Compound & Space group & Functional & Minimum P–O interatomic distance [Å] & Minimum Be–O interatomic distance [Å] & Minimum Cs–O interatomic distance [Å] \\
\hline
CsBePO4 & Pnma & r2SCAN meta-GGA & 1.52 & 1.61 & 3.14 \\